Computed values

At the HSE06 on r²SCAN geometries level, an O atom (bonded to 3 Ga at 1.80 to 2.01 Å) in amorphous indium-gallium oxide (1:5 In:Ga) (defect-free, quenched sample 7) (remark: such values missed their lab check; a learned potential made the glass) shows a ¹⁷O quadrupolar coupling constant C_Q of 5.91 MHz.
According to r2SCAN meta-GGA, an O atom (bonded to 4 Zn; 3.33 Å from the defect) at an O vacancy (charge +2; the missing O was bonded to 1 In and 3 Zn; nearest metals Zn at 2.2 Å, In at 2.3 Å, Zn at 2.3 Å, Zn at 2.9 Å and Zn at 3.7 Å) in In-Ga-Zn oxide (amorphous, 5:1:6 metal atomic ratio) (remark: such values missed their lab check; a learned potential made the glass; includes a lasting rearrangement of the glass; the sign means little, as η is near 1) has a ¹⁷O quadrupolar coupling constant C_Q of 1.58 MHz and an asymmetry parameter η of the electric field gradient tensor of 0.97.
At the r2SCAN meta-GGA level, an O atom (bonded to 2 Ga and 1 Zn; 2.57 Å from the defect) at an O vacancy with one H 2.5 Å away (charge -1; as H on metal; the missing O was bonded to 1 Ga and 2 Zn; the metals nearest to the vacant site are Zn at 1.3 Å, Ga at 1.7 Å, Ga at 2.8 Å, Zn at 2.9 Å and Zn at 3.4 Å) in In-Ga-Zn oxide (amorphous, 1:3:6 metal atomic ratio) (remark: such values missed their lab check; a learned potential made the glass; metals trap two of the electrons, and in HSE06 such forms are almost never as stable as charge +1) shows a ¹⁷O quadrupolar coupling constant C_Q of 5.23 MHz and an asymmetry parameter η of the electric field gradient tensor of 0.10.
According to LAK on r²SCAN geometries, an O atom (bonded to 2 Ga and 1 Zn; 2.81 Å from the defect) at interstitial H (charge -1; as H on metal; nearest metals Ga at 1.6 Å, Ga at 2.4 Å, Zn at 3.0 Å, Zn at 3.2 Å and Zn at 3.3 Å) in amorphous Ga-Zn oxide (Ga:Zn = 1:2) (remark: such values missed their lab check; a learned potential made the glass; usually not the lowest form at this charge; includes a lasting rearrangement of the glass) has a ¹⁷O quadrupolar coupling constant C_Q of 4.38 MHz.
At the r2SCAN meta-GGA level, an O atom (bonded to 2 In and 1 Ga at 1.87 to 2.17 Å) in In-Ga-Zn oxide (amorphous, 1:2:1 metal atomic ratio) (defect-free, quenched sample 7) (remark: such values missed their lab check; a learned potential made the glass) shows a ¹⁷O quadrupolar coupling constant C_Q of 5.96 MHz and an asymmetry parameter η of the electric field gradient tensor of 0.12.
According to HSE06 on r²SCAN geometries, an O atom (bonded to 2 Ga and 1 Zn at 1.84 to 1.93 Å) in In-Ga-Zn oxide (amorphous, 1:4:1 metal atomic ratio) (defect-free, quenched sample 4) (remark: such values missed their lab check; a learned potential made the glass) has a ¹⁷O quadrupolar coupling constant C_Q of 5.29 MHz.
At the r2SCAN meta-GGA level, an O atom (bonded to 2 In and 1 Ga; 2.99 Å from the defect) at an O vacancy holding one H (charge -1; as H on metal; the missing O was bonded to 3 In and 1 Zn; nearest metals In at 2.0 Å, Zn at 2.2 Å, In at 2.3 Å, In at 2.3 Å and Ga at 3.0 Å) in In-Ga-Zn oxide (amorphous, 3:1:1 metal atomic ratio) (remark: such values missed their lab check; a learned potential made the glass; it may ionize in a larger cell; metals trap two of the electrons, and in HSE06 such forms are almost never as stable as charge +1; includes a lasting rearrangement of the glass) shows a ¹⁷O quadrupolar coupling constant C_Q of 5.40 MHz and an asymmetry parameter η of the electric field gradient tensor of 0.82.
According to r2SCAN meta-GGA, an O atom (bonded to 4 Zn; 3.51 Å from the defect) at an O vacancy with one H 2.5 Å away (charge -1; as H on metal; the missing O was bonded to 1 In and 3 Zn; the metals nearest to the vacant site are In at 1.6 Å, Zn at 1.8 Å, Zn at 1.8 Å, Zn at 2.1 Å and In at 3.4 Å) in amorphous indium-zinc oxide (1:2 In:Zn) (remark: such values missed their lab check; a learned potential made the glass; it may ionize in a larger cell; metals trap two of the electrons, and in HSE06 such forms are almost never as stable as charge +1) has a ¹⁷O quadrupolar coupling constant C_Q of -2.54 MHz and an asymmetry parameter η of the electric field gradient tensor of 0.25.
At the r2SCAN meta-GGA level, an O atom (bonded to 2 Ga and 1 Zn; 2.60 Å from the defect) at interstitial H (charge -1; as H on metal; nearest metals Ga at 1.6 Å, Ga at 2.3 Å, Ga at 2.5 Å, Ga at 2.7 Å and Ga at 3.0 Å) in In-Ga-Zn oxide (amorphous, 2:3:1 metal atomic ratio) (remark: such values missed their lab check; a learned potential made the glass; usually not the lowest form at this charge) shows a ¹⁷O quadrupolar coupling constant C_Q of 4.65 MHz and an asymmetry parameter η of the electric field gradient tensor of 0.67.
According to HSE06 on r²SCAN geometries, an O atom (bonded to 1 In and 2 Ga; 2.98 Å from the defect) at an O vacancy (charge 0; the missing O was bonded to 2 In and 1 Ga; nearest metals In at 1.6 Å, Ga at 1.8 Å, In at 2.7 Å, Ga at 3.0 Å and Ga at 3.3 Å) in amorphous indium-gallium oxide (1:2 In:Ga) (remark: such values missed their lab check; a learned potential made the glass) has a ¹⁷O quadrupolar coupling constant C_Q of 5.75 MHz.
At the HSE06 on r²SCAN geometries level, an O atom (of a hydroxyl; neighbours Ga at 1.92 Å (which has 5 O), Zn at 2.00 Å (4 O), In at 2.35 Å (6 O); H at 1.008 Å; 1.01 Å from the defect) at interstitial H (charge +1; as a hydroxyl; nearest metals Zn at 2.4 Å, Ga at 2.4 Å, Zn at 2.6 Å, In at 2.7 Å and Ga at 2.8 Å) in In-Ga-Zn oxide (amorphous, 1:1:4 metal atomic ratio) (remark: such values missed their lab check; a learned potential made the glass; includes a lasting rearrangement of the glass; the sign means little, as η is near 1) shows a ¹⁷O quadrupolar coupling constant C_Q of 4.03 MHz and an asymmetry parameter η of the electric field gradient tensor of 0.98.
At the r2SCAN meta-GGA level, an O atom (bonded to 3 In; 2.75 Å from the defect) at an O vacancy (charge +2; the missing O was bonded to 4 In; nearest metals In at 2.2 Å, In at 2.3 Å, In at 2.3 Å, In at 2.5 Å and In at 3.6 Å) in amorphous indium-gallium oxide (2:1 In:Ga) (remark: such values missed their lab check; a learned potential made the glass) shows a ¹⁷O quadrupolar coupling constant C_Q of 4.25 MHz and an asymmetry parameter η of the electric field gradient tensor of 0.78.